1. ZrC (#225), under (111)[11-2] shear, all other stress components relaxed: r²SCAN (remark: past the first instability in r2SCAN) shortest Zr-C distance (among the unstrained crystal's neighbours, at the highest stress) 2.07 Å, longest Zr-C distance (among the unstrained crystal's neighbours, at the highest stress) 2.77 Å